DFT results

the gas-phase dissociation AsCl2(SMe) → AsCl2 + SMe by B2GP-PLYP-D3(BJ)//ωB97X-D3(BJ) (remark: not checked against measurements) => bond dissociation energy (BDE) at 0 K 2.48 eV
AlHCl + F channel of gas-phase AlHFCl dissociation by B2GP-PLYP-D3(BJ)//ωB97X-D3(BJ) (remark: not checked against measurements) => bond dissociation energy (BDE) at 0 K 6.68 eV
gas-phase dissociation PH2(NMe2) → PH(NMe2) + H by PBE0-D3(BJ)//ωB97X-D3(BJ) (remark: not checked against measurements) => bond dissociation energy (BDE) at 0 K 2.98 eV
PH2(CF3)(g) dissociating to PH2(g) and CF3(g) by CCSD(T)//ωB97X-D3(BJ) (remark: not checked against measurements) => bond dissociation energy (BDE) at 0 K 3.07 eV
the gas-phase dissociation Ru(CO)4(PF3) → Ru(CO)4 + PF3 by r²SCAN-D4//ωB97X-D3(BJ) (remark: not checked against measurements) => bond dissociation energy (BDE) at 0 K 1.50 eV
gas-phase dissociation MePO3H2 → PO(OH)2 + CH3, parent molecule: methylphosphonic acid by ωB97M-V//ωB97X-D3(BJ) (remark: not checked against measurements) => bond dissociation energy (BDE) at 0 K 4.01 eV
the gas-phase dissociation C2HF3 → CF2 + CHF, parent molecule: trifluoroethylene by ωB97M-V//ωB97X-D3(BJ) (remark: not checked against measurements) => bond dissociation energy (BDE) at 0 K 4.52 eV
gas-phase dissociation ZnMe(OPh) → Zn(OPh) + CH3 by PBE0-D3(BJ)//ωB97X-D3(BJ) (remark: not checked against measurements) => bond dissociation energy (BDE) at 0 K 3.15 eV
gas-phase fragmentation of Rh(NH2) into atomic rhodium and NH2 by CCSD(T)//ωB97X-D3(BJ) (remark: not checked against measurements; a ground state's spin is unsure; an atom's spin-orbit lowering may be too small) => bond dissociation energy (BDE) at 0 K 2.54 eV
gas-phase dissociation Hdmpd → (CH3)2CCHC(CH2)2 + H, parent molecule: 2,4-dimethyl-1,3-pentadiene by B2GP-PLYP-D3(BJ)//ωB97X-D3(BJ) (remark: not checked against measurements) => bond dissociation energy (BDE) at 0 K 3.73 eV
WF4 + Cl channel of gas-phase WF4Cl dissociation by ωB97M-V//ωB97X-D3(BJ) (remark: not checked against measurements) => bond dissociation energy (BDE) at 0 K 3.17 eV
V(NH2) + O channel of gas-phase VO(NH2) dissociation by r²SCAN-D4//ωB97X-D3(BJ) (remark: not checked against measurements) => bond dissociation energy (BDE) at 0 K 6.34 eV
gas-phase dissociation allyl → CH2CHCH + H, parent molecule: allyl radical by r²SCAN-D4//ωB97X-D3(BJ) (remark: not checked against measurements) => bond dissociation energy (BDE) at 0 K 4.48 eV
gas-phase dissociation InMe2(NEt2) → InMe(NEt2) + CH3 by ωB97M-V//ωB97X-D3(BJ) (remark: not checked against measurements) => bond dissociation energy (BDE) at 0 K 2.76 eV
the gas-phase dissociation SeH(CF3) → Se(CF3) + H by B2GP-PLYP-D3(BJ)//ωB97X-D3(BJ) (remark: not checked against measurements) => bond dissociation energy (BDE) at 0 K 3.20 eV
gas-phase dissociation B(allyl)Me2 → BMe2 + allyl by CCSD(T)//ωB97X-D3(BJ) (remark: not checked against measurements) => bond dissociation energy (BDE) at 0 K 3.76 eV
B(AsH3) + Cl channel of gas-phase BCl(AsH3) dissociation by PBE0-D3(BJ)//ωB97X-D3(BJ) (remark: not checked against measurements; the neutral has a lower form) => bond dissociation energy (BDE) at 0 K 4.87 eV
gas-phase dissociation BMe2Cl → BMe2 + Cl by CCSD(T)//ωB97X-D3(BJ) (remark: not checked against measurements) => bond dissociation energy (BDE) at 0 K 5.33 eV
gas-phase dissociation GaMe2(SiMe3) → GaMe(SiMe3) + CH3 by r²SCAN-D4//ωB97X-D3(BJ) (remark: not checked against measurements) => bond dissociation energy (BDE) at 0 K 2.86 eV
gas-phase dissociation WF6(NMe3) → WF6 + NMe3 by PBE0-D3(BJ)//ωB97X-D3(BJ) (remark: not checked against measurements) => bond dissociation energy (BDE) at 0 K 0.40 eV
the gas-phase dissociation GeH2(iBu) → GeH2 + iBu by CCSD(T)//ωB97X-D3(BJ) (remark: not checked against measurements) => bond dissociation energy (BDE) at 0 K 2.08 eV
the gas-phase dissociation ZnMe2(thf) → ZnMe(thf) + CH3, thf: tetrahydrofuran by ωB97M-V//ωB97X-D3(BJ) (remark: not checked against measurements) => bond dissociation energy (BDE) at 0 K 3.25 eV
the gas-phase dissociation MoF4(NH2) → MoF3(NH2) + F by PBE0-D3(BJ)//ωB97X-D3(BJ) (remark: not checked against measurements) => bond dissociation energy (BDE) at 0 K 4.52 eV
gas-phase dissociation BuPO3H2 → CH3CH2CH2CH2PO2OH + H, parent molecule: butylphosphonic acid by CCSD(T)//ωB97X-D3(BJ) (remark: not checked against measurements) => bond dissociation energy (BDE) at 0 K 4.91 eV